Simulation summary

trigonal V₂Fe (P-3m1, no. 164)
functional: r2SCAN meta-GGA
density of states within about 0.2 eV of the Fermi level: 0.454 states/eV per atom

orthorhombic ordered GaSb₀.₅As₀.₅ (Pmn2₁, no. 31)
functional: r2SCAN meta-GGA
volume: 26.7 Å³/atom

orthorhombic BeSiN₂ (Pna2₁, no. 33), under uniaxial strain of -0.8% in the [010] direction
functional: DFT (PBEsol)
remark: without LO-TO splitting
highest zone-center phonon: 933 cm-1

rhombohedral Sr₃Bi₂O₈ (R-3m, no. 166)
functional: mBJ
electron effective mass: 0.47 m_e

tetragonal RbF₅ (I4₁/amd, no. 141), in the KF₅ lattice
functional: HLE17
remark: doubtful
hole mass (harmonic mean over directions): 0.490 m_e

monoclinic In₄HgS₃ (P2/c, no. 13)
functional: DFT (PBEsol)
density of states within about 0.4 eV of the Fermi level: 0.293 states/eV per atom

antifluorite Li₂Te
functional: DFT (PBEsol)
bulk modulus: 27 GPa

monoclinic LiC₂S₂ (C2/m, no. 12)
functional: DFT (PBEsol)
formation energy: -0.08 eV/atom

tetragonal TiFeGa (I4mm, no. 107)
functional: r2SCAN meta-GGA
remark: doubtful
bulk modulus: 125 GPa

hexagonal HfNi₆Ge₆ (P6/mmm, no. 191)
functional: MACE-MPA-0 (machine-learned potential)
bulk modulus: 150 GPa

TiV5C4 (P4/m)
functional: SevenNet-l3i5 (machine-learned potential)
elastic constant C44: 11.51 GPa
Poisson's ratio (Hill average): 0.401
longitudinal speed of sound in a polycrystal: 6.656 km/s
transverse speed of sound in a polycrystal: 2.712 km/s
elastic Debye temperature: 429.2 K

orthorhombic TaWIrNi₅ (Amm2, no. 38)
functional: DFT (PBEsol)
bulk modulus: 275 GPa